First-principles data

Task: estimate the MACE-MPA-0 (machine-learned potential) result for ZnCu₂SiS₂Se₂ [#5].
Answer: lowest zone-centre optic mode frequency (negative when imaginary) 69.67 cm-1

Task: estimate the PBEsol+SOC result for Sn3Ge7 [R3m].
Answer: density of states N(E) averaged over approximately EF ± 0.2 eV 0.109 states/eV per atom

Task: estimate the WC result for Ru5TiSi4 [P4/mmm] (remark: doubtful: it includes the strain energy of another functional's geometry).
Answer: formation energy -0.7 eV/atom

Q: What does PBEsol give for In₂CdCu₂Se₅ [#8]?
A: The average volume per atom is 25 Å3/atom.

Task: estimate the LDA result for CaMg5N4 [C2].
Answer: hole eff. mass (directional harmonic avg.) 0.410 m_0 and enthalpy of mixing ΔH_mix from the R3̄c end members Ca₃N₂ and Mg₃N₂ 18.72 meV atom⁻¹

Task: estimate the SevenNet-l3i5 (machine-learned potential) result for BiInRb₂Cl₆ [#146].
Answer: formation energy -1.4 eV/atom

Task: estimate the AM05 result for Cs4OI2 [I4/mmm] (remark: doubtful).
Answer: hole eff. mass (directional harmonic avg.) 1.105 m_0

As measured, unstrained Ni3Mn (Pm-3m) has an ordered moment of 3.2 μB (for Mn, ordered alloy).
Task: estimate the LDA (VWN) result for L12 Ni₃Mn (-1% [110] uniaxial strain).
Answer: density of states N(E) averaged over approximately EF ± 0.2 eV 1.291 states/eV per atom, mean carrier speed at the Fermi energy 2.165 10⁵ m/s, electron spin polarization in an energy window around EF 16.30 % and maximum local spin moment 2.948 Bohr magnetons